{"compound": "SiBr3Cl/HfSi(210) (Si termination, lattice parameters b < c < a)", "method": "rev-vdW-DF2", "nearest-neighbour Br_ads–Hf_surf distance [Å]": 2.84, "r(Cl–Si) within the adsorbate [Å]": 2.05, "max. Si-Br bond length (adsorbate) [Å]": 2.30}